formula, symmetry, theory, energy separation ΔE to the next valence band [eV]
Sr5Mo2P7, P-1, r²SCAN+rVV10, 0.15
AuLa2S4, P21/c, r2SCAN meta-GGA, 0.00
KTeOF3, P21, r2SCAN meta-GGA, 0.00
Sc2Te3, R-3, r²SCAN+rVV10, 0.00
SrBa2Ge12O27, C2, r2SCAN meta-GGA, 0.00
Y3Au3Bi4, I-43d, r²SCAN+rVV10, 0.00
CsHg2AlS4, I222, r²SCAN+rVV10, 0.14
Cs2SnI2Br4, I4/mmm, r²SCAN+rVV10, 0.00
C14H11N3O2, P-1, r²SCAN+rVV10, 0.03
AlNa5O4, Pmmn, r2SCAN meta-GGA, 0.00
SrLaScO4, I4mm, r2SCAN meta-GGA, 0.00
Tm2O2CN2, P-3m1, r2SCAN meta-GGA, 0.00
Ga2TeSeS, Cc, r²SCAN+rVV10, 0.39
C6H3N5, P21/c, r²SCAN+rVV10, 0.00
HgAsP, P1, r2SCAN meta-GGA, 0.42
Ti2GaKO6, C2/c, r2SCAN meta-GGA, 0.00
HgSr2As2, Cmc21, r²SCAN+rVV10, 0.12
Sn2Co2VNb, Pm, r2SCAN meta-GGA, 0.00
Pb2AgBr5, C2/c, r²SCAN+rVV10, 0.39
orthorhombic WBi2O6, Pca21, r2SCAN meta-GGA, 0.00
Al3GaP4, P-43m, r2SCAN meta-GGA, 0.00
Cs2Mo3O12Te, P63, r2SCAN meta-GGA, 0.00
MgSeO4, Cmce, r2SCAN meta-GGA, 0.00
Na3Tl3PbCl8, R-3m, r²SCAN+rVV10, 0.04
ZrTl2Se3, P21/m, r²SCAN+rVV10, 0.60
C3H8ClNO2, P21/c, r²SCAN+rVV10, 0.03
InHgCsF6, Imma, r2SCAN meta-GGA, 0.58
C9H11NO3S, P-1, r²SCAN+rVV10, 0.43
C32H30N6O6V2, P-1, r²SCAN+rVV10, 1.12
PmRhTeO6, P-31c, r2SCAN meta-GGA, 0.00
TaHfN3, Pnma, r2SCAN meta-GGA, 0.56
ZrAg2SrCl8, P-1, r²SCAN+rVV10, 0.09